First-principles data

compound	system	theory	remark	result
first intermediate of Si-N bond cleavage by H2F3⁻ in the silicon nitride cluster model Si(NH2)2(OH)-NHSiH3 in aqueous solution	3 further explicit waters, etchant at 1 mol/L, associative path; at this point: adduct	ωB97M-V/SMD//B3LYP-D4	-	Wiberg bond order between the central Si and the leaving N 0.75; IAO charge on the central Si atom 1.81 e; IAO atomic charge on the departing N atom -1.19 e; Wiberg bond index of the newly formed Si–F bond 0.47
third intermediate in the aqueous cleavage of the Si-N bond of Si(NH2)F2-NHSiH3 (a cluster model of silicon nitride) by HF	3 further explicit waters, etchant at 1 mol/L, associative path; at this point: adduct	ωB97M-V/SMD//B3LYP-D4	-	Wiberg bond order between the central Si and the leaving N 0.46; IAO charge on the central Si atom 1.92 e; IAO atomic charge on the departing N atom -0.94 e; Wiberg bond index of the newly formed Si–O bond 0.58
the fifth transition state in the aqueous cleavage of the Si-N bond of Si(NH2)3-NHSiH3 (a cluster model of silicon nitride) by H2SO4	3 further explicit waters, etchant at 1 mol/L, its parts already together, associative path; at this point: H transfer	ωB97M-V/SMD//B3LYP-D4	-	Wiberg bond order between the central Si and the leaving N 0.55; IAO charge on the central Si atom 1.71 e; IAO atomic charge on the departing N atom -1.01 e
first intermediate in the aqueous cleavage of the Si-N bond of Si(NH2)2-NH in the ring Si(NH2)2NH(SiH2NH) (a cluster model of silicon nitride) by water (helped by H3PO4)	3 further explicit waters, etchant at 1 mol/L, associative path; at this point: adduct	ωB97M-V/SMD//B3LYP-D4	-	Wiberg bond order between the central Si and the leaving N 0.59; IAO charge on the central Si atom 1.72 e; IAO atomic charge on the departing N atom -1.17 e; Wiberg bond index of the newly formed Si–O bond 0.58
the first transition state in the aqueous cleavage of the Si-N bond of Si(NHSiH3)2F-NHSiH3 (a cluster model of silicon nitride) by water (helped by HF)	3 further explicit waters, etchant at 1 mol/L, associative path; at this point: Si-O forms	ωB97M-V/SMD//B3LYP-D4	-	Wiberg bond order between the central Si and the leaving N 0.78; IAO charge on the central Si atom 1.83 e; IAO atomic charge on the departing N atom -1.19 e; Wiberg index of the developing Si···O bond 0.10
first transition state in the aqueous cleavage of the Si-N bond of Si(OH)2-NH in the ring Si(OH)2NH(SiH2NH)3 (a cluster model of silicon nitride) by H3PO4	3 further explicit waters, etchant at 1 mol/L, associative path; at this point: Si-O forms	ωB97M-V/SMD//B3LYP-D4	-	Wiberg bond order between the central Si and the leaving N 0.51; IAO charge on the central Si atom 1.84 e; IAO atomic charge on the departing N atom -0.94 e; Wiberg index of the developing Si···O bond 0.15
second transition state in the aqueous cleavage of the Si-N bond of Si(OH)3-NH2 (a cluster model of silicon nitride) by acid hydrolysis with H3O⁺	no further explicit waters, etchant at 1 mol/L, associative path; at this point: Si-N breaks and H transfer	ωB97M-V/SMD//B3LYP-D4	-	Wiberg bond order between the central Si and the leaving N 0.07; IAO charge on the central Si atom 1.98 e; IAO atomic charge on the departing N atom -0.86 e
the fifth transition state in the aqueous cleavage of the Si-N bond of Si(NH2)2F-NHSiH3 (a cluster model of silicon nitride) by water	3 further explicit waters, in pure water, associative path; at this point: Si-N breaks	ωB97M-V/SMD//B3LYP-D4	the vibrations don't confirm a saddle	Wiberg bond order between the central Si and the leaving N 0.16; IAO charge on the central Si atom 1.83 e; IAO atomic charge on the departing N atom -0.98 e
first transition state in the aqueous cleavage of the Si-N bond of Si(NH2)2(OH)-NHSiH3 (a cluster model of silicon nitride) by HF with H3PO4	3 further explicit waters, etchant at 1 mol/L, its parts already together, associative path; at this point: Si-F forms	ωB97M-V/SMD//B3LYP-D4	the vibrations don't confirm a saddle	Wiberg bond order between the central Si and the leaving N 0.88; IAO charge on the central Si atom 1.88 e; IAO atomic charge on the departing N atom -1.19 e
second intermediate in the aqueous cleavage of the Si-N bond of Si(NHSiH3)2F-NHSiH3 (a cluster model of silicon nitride) by water (helped by ethylenediamine)	3 further explicit waters, etchant at 1 mol/L, associative path; at this point: adduct	ωB97M-V/SMD//B3LYP-D4	-	Wiberg bond order between the central Si and the leaving N 0.73; IAO charge on the central Si atom 1.76 e; IAO atomic charge on the departing N atom -1.17 e; Wiberg bond index of the newly formed Si–O bond 0.54
first intermediate in the aqueous cleavage of the Si-N bond of Si(OH)2-NH in the ring Si(OH)2NH(SiH2NH)3 (a cluster model of silicon nitride) by OH⁻	3 further explicit waters, etchant at 1 mol/L, associative path; at this point: adduct	ωB97M-V/SMD//B3LYP-D4	-	Wiberg bond order between the central Si and the leaving N 0.73; IAO charge on the central Si atom 1.76 e; IAO atomic charge on the departing N atom -1.18 e
first transition state in the aqueous cleavage of the Si-N bond of Si(NHSiH3)2F-NHSiH3 (a cluster model of silicon nitride) by water (helped by H2PO4⁻)	3 further explicit waters, etchant at 1 mol/L, associative path; at this point: Si-O forms	ωB97M-V/SMD//B3LYP-D4	-	Wiberg bond order between the central Si and the leaving N 0.80; IAO charge on the central Si atom 1.84 e; IAO atomic charge on the departing N atom -1.19 e; Wiberg index of the developing Si···O bond 0.07